Computed values

[DFT (PBE)] ordered CuIn0.5Al0.5Se2 (#82): calculated smallest direct gap = 0.346 eV